Calculated properties

r²SCAN+rVV10 run on clean AlN(11-20) surface, reaction Mg (adatom) + Al (top layer) → Mg (top layer) + Al (adatom) (incorporation of an adatom), surface supercell of 1.07 nm² finished: average Mg-surface bond length for an adsorbed Mg atom = 2.81 Å, mean Mg-host bond distance (Mg in the surface layer) = 2.03 Å